{"formula": "α-quartz SiO2(0001) with 9.7 OH per nm², all in geminal Si(OH)2 pairs", "case": "etch step (*O)2Si(OH)2 + HF(g) + H2O(g) → (*O)2SiF(OH) + H2O(g) + H2O(g) (HF replacing OH, with H2O as the proton's relay), 1.44 nm² cell", "xc": "r2SCAN+rVV10", "length of the Si–F bond formed in the reaction, in the product geometry [Å]": 1.59}
{"formula": "Si(100)-(2×1) with one OH and one H on each dimer, all OH on the same side of the dimer row", "case": "etch step (*Si)2(*SiH)Si(OH) + HF(g) + H2O(g) → (*Si)2(*SiH)SiF + H2O(g) + H2O(g) (HF replacing OH, with H2O as the proton's relay), 1.18 nm² cell", "xc": "r2SCAN+rVV10", "length of the Si–F bond formed in the reaction, in the product geometry [Å]": 1.62}
{"formula": "β-Si3N4(0001) slab capped with 6.0 NH2/nm² and 6.0 NH/nm²", "case": "etch step (*N)2(*NH)SiH + HF(g) + H2O(g) → (*N)2SiHF···*NH2 + H2O(g) (HF adding across the Si-N back bond (to *NH), with H2O as the proton's relay), 1.50 nm² cell", "xc": "r2SCAN+rVV10", "r(Si–F) (newly formed bond, product) [Å]": 1.72, "r(N–H) (newly formed bond, product) [Å]": 1.05}
{"formula": "Si0.5Ge0.5(100)-(2×1) with one H per dimer atom", "case": "etch step (*Ge)2SiF2 + HF(g) → (*Ge)SiF3 + *GeH (HF breaking the Si-Ge back bond; once the site has reacted with 1 HF), at a site where one Si atom starts bonded to F at 1.60, F at 1.60, Ge at 2.37, Ge at 2.37 Å, 1.22 nm² cell", "xc": "r2SCAN+rVV10", "remark": "one random arrangement of the alloy", "length of the Si–F bond formed in the reaction, in the product geometry [Å]": 1.58, "length of the Ge–H bond formed in the reaction, in the product geometry [Å]": 1.54}